compound	symmetry	functional	real part of the dielectric function at 633 nm	dielectric loss factor ε″ at 633 nm wavelength
WNi12Sn3	P4/mmm	DFT (r2SCAN)	-8.9	24
ordered Mg2In2.5Al0.5	P4/m	DFT (r2SCAN)	-38	23
Ba2SrCu2	P4/mbm	DFT (r2SCAN)	-6.0	9.1
Ac4Mg3Cd	P4/mmm	DFT (r2SCAN)	-7.8	24
ordered Hf0.5Ti0.5Mn	Fm-3m	DFT (r2SCAN)	2.0	7.8
Zn4Rh5Hf	P4/mmm	DFT (r2SCAN)	-0.45	16
WNb3Ta4	Pmna	DFT (r2SCAN)	-0.90	14
CaPd2Bi3	Pmc21	r2SCAN+rVV10	-6.9	22
AgPtPdY	Pmmm	DFT (r2SCAN)	1.1	26
cubic BiBaO3	Fm-3m	DFT (r2SCAN)	0.16	2.4
CuAu8Sn2	Immm	DFT (r2SCAN)	-16	16
Ag3Ca2Ge2	C2/m	DFT (r2SCAN)	-2.2	17